* RbV3O8 (space group P21/m): DFT (r2SCAN) bulk modulus B$_{0}$ 32 GPa
* AsKLi$_{2}$ (space group Pmmn): DFT (r2SCAN) bulk modulus B$_{0}$ 22 GPa
* Bi$_{3}$La$_{4}$Te (space group I4/mmm): DFT-PBEsol bulk modulus B$_{0}$ 55 GPa
* CoSb3 (space group Im-3): DFT (r2SCAN) bulk modulus B$_{0}$ 92 GPa; vs observed: bulk modulus = 82 GPa (skutterudite, 298 K, 95% dense)